Simulation summary

We ran r²SCAN+rVV10 on As1 Cu1 O4 (C2/m, monoclinic) (temperature: 300 K) and found that its median vg of heat-carrying phonons along the direction of lowest κ is 1.2 km/s and its median relaxation time τ of the heat carriers in the most thermally resistive direction is 15 ps.
When α-germanium selenide (temperature: 600 K) is calculated with r²SCAN+rVV10, the median group velocity of heat-carrying phonons along the direction of highest thermal conductivity is 1.6 km/s and the median τph (heat carriers, highest-κ direction) is 5.6 ps.
We ran r2SCAN on BaH2SiP4O14 (P-1) (at 300 K) and found that its median group velocity of heat-carrying phonons along the direction of highest thermal conductivity is 2.0 km/s and its median τph (heat carriers, highest-κ direction) is 2.1 ps.
When α-sodium aluminate (R-3m, rhombohedral) (temperature: 300 K) is calculated with r2SCAN, the median vg of heat-carrying phonons along the direction of lowest κ is 4.2 km/s and the median relaxation time τ of the heat carriers in the most thermally resistive direction is 7.1 ps.
We ran r2SCAN on moganite (silica) (temperature: 300 K) and found that its median group velocity of heat-carrying phonons along the direction of highest thermal conductivity is 3.0 km/s and its median τph (heat carriers, highest-κ direction) is 4.2 ps.
When calcium metatantalate (C2/m, monoclinic) (temperature: 600 K) is calculated with r2SCAN, the median group velocity of heat-carrying phonons along the direction of highest thermal conductivity is 2.3 km/s and the median τph (heat carriers, highest-κ direction) is 3.7 ps.
When aluminum selenide (P3m1, trigonal) (temperature: 300 K) is calculated with r²SCAN+rVV10, the median vg of heat-carrying phonons along the direction of lowest κ is 1.8 km/s and the median relaxation time τ of the heat carriers in the most thermally resistive direction is 100 ps.
We ran r²SCAN+rVV10 on magnesium tungstate (C2/c, monoclinic) (temperature: 300 K) and found that its median group velocity of heat-carrying phonons along the direction of highest thermal conductivity is 2.4 km/s and its median τph (heat carriers, highest-κ direction) is 8.5 ps.
When MgPdTeO6 (P-31c) (at 600 K) is calculated with r2SCAN, the median group velocity of heat-carrying phonons along the direction of highest thermal conductivity is 2.8 km/s and the median τph (heat carriers, highest-κ direction) is 5.9 ps.
We ran r2SCAN on lanthanum oxytelluride (I4/mmm, tetragonal) (temperature: 600 K) and found that its median group velocity of heat-carrying phonons along the direction of highest thermal conductivity is 1.8 km/s and its median τph (heat carriers, highest-κ direction) is 4.4 ps.
When Be2 H2 P1 Rb1 (Cmcm, orthorhombic) (temperature: 600 K) is calculated with r2SCAN, the median group velocity of heat-carrying phonons along the direction of highest thermal conductivity is 4.0 km/s and the median τph (heat carriers, highest-κ direction) is 0.97 ps.
When Br1 Cl1 Cr2 Te2 (Pmm2, orthorhombic) (temperature: 600 K) is calculated with r²SCAN+rVV10, the median vg of heat-carrying phonons along the direction of lowest κ is 1.2 km/s and the median relaxation time τ of the heat carriers in the most thermally resistive direction is 35 ps.